Simulation summary

[r2SCAN+rVV10] Cl/Si(100)-(2×1) (1 ML, one Cl per dimer atom), Si atom (in SiH3; bonded to 3 H, and to Si of the surface) of reacted Si2H6 (split into ClH3Si (with Cl from the slab, with no bond to the surface) and SiH3 (on Si)), θ = 0.85 nm⁻² (remark: other products may be lower): Si-H bond distance = 1.48 Å, bond length from adsorbate Si to surface Si = 2.36 Å, height above the topmost non-hydrogen atom of the adsorbate-free surface = 0.3 Å